formula, space group, system, functional, remark, result
monoclinic potassium chromium sulfide (KCr₅S₈), C2/m, 600 K, DFT (r2SCAN), -, median heat-carrier MFP 4.7 nm; κ-weighted median phonon speed 2.5 km s⁻¹; median phonon lifetime (heat-carrying modes) 2.0 ps
Sr(BF4)2, P-3m1, -, r2SCAN and r2SCAN+rVV10, -, high-frequency dielectric constant ε∞ 1.90; ε0 − ε∞ 2.56; refractive index n 1.38; birefringence 0.013; reflectivity below the band gap 0.025; electronic polarizability volume 7.53 Å³ per formula unit
orthorhombic Ga₂SeS₂, Imm2, electron carriers, HSE06 + spin-orbit coupling, -, thermoelectric power at 600 K and a carrier density of 1e+18 cm⁻³ -406 uV/K; thermoelectric power at 600 K and a carrier density of 1e+19 cm⁻³ -219 uV/K; thermoelectric power at 600 K and a carrier density of 1e+20 cm⁻³ -103 uV/K
orthorhombic barium lanthanum oxide (BaLa₂O₄), Cmcm, electron carriers, HSE06 + spin-orbit coupling, -, thermoelectric power at 300 K and a carrier density of 1e+18 cm⁻³ -451 uV/K; thermoelectric power at 300 K and a carrier density of 1e+19 cm⁻³ -257 uV/K; thermoelectric power at 300 K and a carrier density of 1e+20 cm⁻³ -97 uV/K; thermoelectric power at 300 K and a carrier density of 1e+21 cm⁻³ -24 uV/K
BaB4O7, Pmn21, -, DFT (r2SCAN), signs depend on the cell's orientation, piezoelectric constant d15 -1.4 pC/N; piezoelectric constant d24 -0.8 pC/N; piezoelectric constant d31 -1.2 pC/N; piezoelectric constant d32 -2.1 pC/N; piezoelectric constant d33 1.9 pC/N
hexagonal Ti₂SbP, P6₃/mmc, -, DFT (r2SCAN), -, "plasma frequency along the a axis 2.3 eV; ħω_p,c 2.2 eV"
monoclinic FeBAs₂O₆, C2/c, -, r2SCAN+U+rVV10, -, 1D u_rms(Fe) at 0 K 0.045 Å; 1D u_rms(B) at 0 K 0.055 Å; 1D u_rms(As) at 0 K 0.043 Å; 1D u_rms(O) at 0 K 0.060 Å
trigonal catangasite (Ca₃Ga₃TaSi₂O₁₄), P321, electron carriers, HSE06 + spin-orbit coupling, -, thermoelectric power at 300 K and a carrier density of 1e+18 cm⁻³ -471 uV/K; thermoelectric power at 300 K and a carrier density of 1e+19 cm⁻³ -278 uV/K; thermoelectric power at 300 K and a carrier density of 1e+20 cm⁻³ -117 uV/K; thermoelectric power at 300 K and a carrier density of 1e+21 cm⁻³ -44 uV/K
rhombohedral ZnInPS, R3m, -, r2SCAN + spin-orbit coupling, -, undoped Seebeck coefficient at 600 K -571 uV/K; undoped Seebeck coefficient at 900 K -356 uV/K
tetragonal magnesium molybdate (MgMoO₄), I4₁/amd, -, DFT (r2SCAN), has imaginary modes, frequency of the most unstable phonon mode -68 cm-1; highest lattice vibrational frequency 973 cm-1; maximum ωLO(Γ) 973 cm-1
monoclinic bismuth copper platinum oxide (Bi₂CuPtO₆), P2₁/c, 600 K, DFT (r2SCAN), -, phonon frequency below which 50% of the heat is carried for a grain size of 100 nm 49 cm-1; phonon frequency below which 90% of the heat is carried for a grain size of 100 nm 164 cm-1
orthorhombic CoWO₃F₂, Cmcm, 300 K, r2SCAN+U, -, lattice thermal conductivity κL in the a direction 2.8 W/m·K; κ_lat (b axis) 2.1 W/m·K; c-axis lattice thermal conductivity 1.9 W/m·K
triclinic strontium silver fluoride (SrAgF₆), P1̄, -, r2SCAN and HSE06, -, high-frequency dielectric constant ε∞ 3.73; ε0 − ε∞ 6.78; refractive index n 1.93; birefringence 0.498; reflectivity below the band gap 0.101; electronic polarizability volume 11.9 Å³ per formula unit
triclinic zinc tantalum oxide (ZnTaO₃), P1̄, -, DFT (r2SCAN), -, hull distance 122 meV/atom; E_coh per atom 5.98 eV atom⁻¹; volumetric mass density 7.14 g/cc; heat of formation with spin-orbit effects included -2.389 eV atom⁻¹
orthorhombic barium magnesium zinc sulfide (BaMgZnS₃), Cmcm, 300 K, DFT (r2SCAN), -, ω at 50% κph accumulation 59 cm-1; ω at 90% κph accumulation 174 cm-1
ThCr2Si2-type BaPd2As2, I4/mmm, -, DFT (r2SCAN), -, mean atomic volume 21.3 Å³/atom